First-principles data

r²SCAN with HSE06 band edges gives a Ge dopant on a P site in trigonal CaIr2P2 (P3_221) (in the growth that favours it most) a defect formation energy of the 0 charge state for E_F at the valence band edge of 0.58 eV and a defect formation energy of the -1 charge state for E_F at the valence band edge of 0.58 eV.

HSE06 gives interstitial As diffusion in β-gallia (+5 charge state) (remark: r2SCAN's barrier changed by +0.31 eV from the smaller supercell to the larger, so it may not be converged in the cell's size; In r2SCAN a form with the displaced host atom further from the guest, or the host further rearranged, lies up to 0.4 eV below the lowest compact form; r2SCAN's value in the smaller cell, where this and the later corrections are taken, differs from the larger cell's by 0.31 eV; this method missed its lab check) a [0 0 1] migration barrier of 1.38 eV.